crystal & case & theory & remark & substitution energy of Zn for Ni relative to solid Zn and ferromagnetic bulk Ni [eV] & segregation energy relative to the equivalent site 5.0 Å below the surface (negative if this site is favored) [eV] \\
\hline
substitutional Zn at the Ni site 0.1 Å below the Ni/Si-terminated NiSi(010) surface & b < a < c setting, Zn relaxes off-site & rev-vdW-DF2 & this method missed its lab check on pure metals & 0.52 & -1.55 \\